Bi2 Cs1 Tl6 (P4/mmm) / r2SCAN+rVV10 / colour parameter L* 82 / CIELAB a* -1 / b* coordinate in CIELAB colour space -1 / C* value in CIELAB color space 2
Ti2PdAuAl2 (P-6m2) / r2SCAN meta-GGA / colour parameter L* 78 / CIELAB a* 0.00 / b* coordinate in CIELAB colour space 10 / C* value in CIELAB color space 10
Al2 Ga9 Zn1 (P4/mmm) / r2SCAN meta-GGA / colour parameter L* 97 / CIELAB a* 0.00 / b* coordinate in CIELAB colour space 0.00 / C* value in CIELAB color space 1
Al2 Fe7 (P-3m1) / r2SCAN meta-GGA / colour parameter L* 79 / CIELAB a* 1 / b* coordinate in CIELAB colour space 5 / C* value in CIELAB color space 5
Bi8 Se3 (R-3m) / r2SCAN+rVV10 / colour parameter L* 82 / CIELAB a* -1 / b* coordinate in CIELAB colour space -5 / C* value in CIELAB color space 5
ZrAgIn (P63/mmc) / r2SCAN meta-GGA / colour parameter L* 76 / CIELAB a* 3 / b* coordinate in CIELAB colour space 3 / C* value in CIELAB color space 5
Ga2 La1 Pt2 (I4/mmm) / r2SCAN meta-GGA / colour parameter L* 73 / CIELAB a* 10 / b* coordinate in CIELAB colour space 9 / C* value in CIELAB color space 14
La2IrGa3 (Cm) / r2SCAN meta-GGA / colour parameter L* 78 / CIELAB a* 0.00 / b* coordinate in CIELAB colour space 2 / C* value in CIELAB color space 2